First-principles data

| compound | symmetry | system | functional | remark | result | expt. |
|---|---|---|---|---|---|---|
| tetragonal HfAgCu | P4/mmm, tetragonal | - | MACE-MPA-0 (machine-learned potential) | - | Voigt–Reuss–Hill shear modulus 34.38 GPa; polycrystalline Young's modulus (Hill) 94.40 GPa; C11 135.0 GPa; C12 119.9 GPa; C13 106.3 GPa; C33 184.2 GPa | - |
| Ge2SSe | Pmc21 | - | LDA | doubtful: it includes the strain energy of another functional's geometry | formation energy per atom -0.28 eV/atom | - |
| α-MgCl2 | R-3m | sheet, 1 layer | HLE16 | doubtful | hole effective mass (harmonic mean over directions) 1.486 m_0 | - |
| ilmenite-type ZnSiO3 | R-3, rhombohedral | - | PBEsol | - | formation energy per atom -2.26 eV/atom | ZnSiO3 (phase not stated): formation enthalpy = -1262 kJ/mol |
| tetragonal Ti4NiCu | P4/mmm, tetragonal | - | MACE-MPA-0 (machine-learned potential) | - | compression modulus 147 GPa | - |
| tetragonal Mg2Sc3Ag | P4/mmm, tetragonal | Li dopant on an Ag site, 25% Li substitution | r²SCAN | - | a 3.516 Å; c-axis length 10.74 Å; mean dopant-site bond length (CN = 8) 2.999 Å; change in average atomic volume 0.337 % | - |
| orthorhombic In6P2As3Sb | Pmm2, orthorhombic | - | HSE06 | - | theoretical max. energy gap near EF 0.314 eV; theoretical HOMO-LUMO gap 0.314 eV | - |
| cubic CoRh2S4 | Fd-3m, cubic | As dopant on a S site, 12.5% As substitution | r²SCAN | - | DOS within ~0.4 eV of EF 0.571 states/eV per atom | - |